Simulation summary

crystal, symmetry, case, functional, remark, apparent charge-carrier density from the modulus of the mean Hall constant at 295 K [×10²² cm⁻³], Hall mobility at 295 K normalized to a 1 nm mean free path [cm2/V·s]
Ca2Ge2Ni3, Pmma, r2SCAN-optimized geometry with lattice parameters b < c < a, PBEsol + Boltzmann transport with a constant mean free path, the same calculation in r2SCAN missed its lab check; so anisotropic that a polycrystal's value can lie far from the mean, 5.55, 0.583